{"formula": "ordered In0.5Ga0.5Se", "case": "2D form, -1.6% uniaxial strain in its plane, at right angles to a shortest lattice vector", "xc": "GGA-PBE", "lowest optical phonon at the zone centre (negative if imaginary) [cm⁻¹]": 44.19}
{"formula": "Al3GaIn2N6", "sg": "Cm", "case": "-1.5% biaxial strain in the (001) plane", "xc": "PET-OMat-S (machine-learned potential)", "energy relative to the unstrained cell [meV/atom]": 5.541, "mean in-plane stress, positive in tension [GPa]": -4.788}
{"formula": "AgNiCo2", "sg": "F-43m", "case": "at 10 GPa", "xc": "EAM (force field)", "volume [Å³/atom]": 12.1}
{"formula": "TiGeO4", "sg": "P-4m2", "case": "at 2 GPa", "xc": "rigid-ion Morse (force field)", "volume [Å³/atom]": 10.8}
{"formula": "LiSbTe2", "sg": "P-3m1", "case": "-3% uniaxial strain along [0001]", "xc": "MACE-MPA-0 (machine-learned potential)", "volume [Å³/atom]": 28.4}
{"formula": "WSe2", "case": "sheet", "xc": "HSEsol", "ionization potential [eV]": 5.58}
{"formula": "AlIn3N3As", "sg": "Pm", "xc": "GGA-PBE", "volume [Å³/atom]": 17.4}
{"formula": "8H-SiC", "sg": "P63mc", "case": "-1.5% uniaxial strain along [11-20]", "xc": "optB86b-vdW", "calculated band gap [eV]": 1.66, "experimental value": "unstrained SiC (8H, P63mc): band gap 2.86 eV (indirect, exciton gap)"}
{"formula": "Sn2GeSi", "sg": "Pmm2", "xc": "GGA-PBE", "volume [Å³/atom]": 28.8}
{"formula": "FeCu5Se6", "sg": "P3m1", "case": "+3% biaxial strain in the (0001) plane, other dimensions held", "xc": "GGA-PBEsol", "mean distance to the nearest neighbour [Å]": 2.388, "shortest distance from Se to its first shell of neighbours [Å]": 2.355, "longest distance from Se to its first shell of neighbours [Å]": 2.451}
{"formula": "PbTiTa2Se8", "sg": "Cm", "case": "+0.8% biaxial strain in the (001) plane", "xc": "GGA-PBEsol", "lattice constant a [Å]": 18.77, "lattice constant b [Å]": 5.032, "lattice constant c [Å]": 6.851, "density [g/cm³]": 6.455, "mean distance to the nearest neighbour [Å]": 2.465, "shortest distance from Se to its first shell of neighbours [Å]": 2.360}
{"formula": "ordered In0.5Ga0.5Sb", "sg": "P3m1", "case": "-3% biaxial strain in the (10-10) plane", "xc": "GGA-PBEsol", "lattice constant c [Å]": 7.131, "density [g/cm³]": 5.839, "mean distance to the nearest neighbour [Å]": 2.660, "shortest distance from Ga to its first shell of neighbours [Å]": 2.615, "longest distance from Ga to its first shell of neighbours [Å]": 2.700, "strain normal to the (10-10) plane [%]": 2.434}
{"formula": "B2 MgTl", "sg": "Pm-3m", "case": "+0.75% biaxial strain in the (001) plane", "xc": "GGA-PBEsol", "density [g/cm³]": 7.956, "mean distance to the nearest neighbour [Å]": 3.142, "shortest distance from Mg to its first shell of neighbours [Å]": 3.142, "longest distance from Mg to its first shell of neighbours [Å]": 3.142, "strain normal to the (001) plane [%]": -0.567}
{"formula": "PdPtGeSi", "sg": "Pmc21", "case": "-0.8% uniaxial strain along [001]", "xc": "r²SCAN", "density of states within about 0.2 eV of the Fermi level [states/eV per atom]": 0.238, "energy relative to the unstrained cell [meV/atom]": 0.625, "uniaxial stress, positive in tension [GPa]": -1.461}
{"formula": "PbHgO3", "sg": "Cmcm", "xc": "SevenNet-0 (machine-learned potential)", "remark": "without LO-TO splitting", "highest zone-center phonon [cm-1]": 475}
{"formula": "AlGa2InSb4", "sg": "R3m", "case": "+2% biaxial strain in the (11-20) plane", "xc": "GGA-PBE", "strain normal to the (11-20) plane [%]": -1.123}
{"formula": "CrCuO2", "sg": "C2/m", "case": "+1% biaxial strain in the (001) plane", "xc": "GGA-PBEsol", "remark": "doubtful", "hole mass (harmonic mean over directions) [m_e]": 1.645}
{"formula": "WSnS5", "sg": "I4mm", "xc": "GGA-PBE", "density of states within about 0.2 eV of the Fermi level [states/eV per atom]": 0.395}
{"formula": "GeBiSb3S7", "sg": "P3m1", "case": "at 2 GPa", "xc": "rVV10", "volume [Å³/atom]": 23.8}
{"formula": "Sr2TiNbO6", "sg": "P4/mmm", "case": "-3% biaxial strain in the (001) plane", "xc": "r2SCAN+rVV10", "remark": "doubtful: the k-mesh, or the interpolation on it, may be too coarse", "density of states within about 0.2 eV of the Fermi level [states/eV per atom]": 0.193}
{"formula": "Ni6CoMn", "sg": "R-3m", "case": "at 4 GPa", "xc": "GGA-PBEsol", "change in volume [%]": -1.863}
{"formula": "CaH2", "sg": "Fm-3m", "case": "at 1.5 GPa", "xc": "GGA-PBEsol", "lattice constant a [Å]": 5.313, "density [g/cm³]": 1.864, "mean distance to the nearest neighbour [Å]": 2.301, "shortest distance from H to its first shell of neighbours [Å]": 2.301, "longest distance from H to its first shell of neighbours [Å]": 2.301, "change in volume [%]": -3.000, "experimental value": "CaH2 (distorted PbCl2 type, Pnma) at ambient pressure: density 1.9 g/cm³"}
{"formula": "VTaCSi", "sg": "R3m", "xc": "TPSS", "remark": "doubtful: it includes the strain energy of another functional's geometry", "formation energy [eV/atom]": -0.44}
{"formula": "Ba3SrO4", "sg": "Pm-3m", "case": "+4.5% uniaxial strain along [001]", "xc": "optB88-vdW", "hole mass (harmonic mean over directions) [m_e]": 0.917, "energy relative to the unstrained cell [meV/atom]": 14.21, "uniaxial stress, positive in tension [GPa]": 4.505}